First-principles data

* MgO (space group Fm-3m), Sc on Mg's site next to a vacancy of Mg, in its lowest form at each charge: HSEsol (remark: the supercell may bias an open shell's anisotropy; not checked against measurements) minimum dE_f/dε over defect orientations for biaxial tensile strain in the (001) plane, q = +1, EF at the VBM -78 meV/%, maximum dE_f/dε over defect orientations for biaxial tensile strain in the (001) plane, q = +1, EF at the VBM -62 meV/%, dE_f/dε for uniaxial stress ∥ [110] (ε > 0 in tension, q = +1, EF = E_VBM, min. over orientations) -37 meV/%, strain coefficient of the formation energy (tension positive) for uniaxial loading along [110] with free lateral relaxation, most positive over orientations, charge +1, Fermi level at EV -25 meV/%
* cubic Y₂O₃, Ge atom occupying an Y lattice site, on the Y site with 6 O neighbours at a mean 2.28 Å, net spin 0 μB at charge -1 and 1 μB at charge -2, in a metastable form at charge -1: DD-r²SCAN (remark: one vibration describes it poorly; the carrier changes its orbital on the way; such barriers missed their lab check, and real ones can be far lower) non-radiative electron-capture barrier by Marcus theory, starting from charge state -1 0.02 eV
* cristobalite-like GeSe2 (space group I-42d), Ir on Ge's site: hybrid DFT (HSE06) (remark: the carriers may be the host's own; a further charge may be stable) lower end of the stable charge-state range -3 e
* TiN (space group Fm-3m), open step along [11-2] on the Ti-ended (111) surface, unreconstructed, one layer high, from the vicinal (375) surface with terraces 7.4 Å wide, second lowest-energy edge termination in PBEsol at midway chemical potentials, whose least coordinated atom is Ti with 2 neighbours, stoichiometric: r²SCAN+rVV10 on rescaled PBEsol geometries (remark: run without spin, though a magnetic state lies lower; such dipoles came out smaller than the few measured ones) step-edge dipole p_step per unit cell along the step (positive if the work function drops) 1.105 D